Calculated properties

* Ag<sub>3</sub>Pd<sub>2</sub>Sr [P6/mmm], (0001) facet: r²SCAN adsorption energy of OH by r2SCAN -0.70 eV, adsorption energy of OOH by r2SCAN 2.68 eV, adsorption energy of OH less that of OOH by r2SCAN -3.38 eV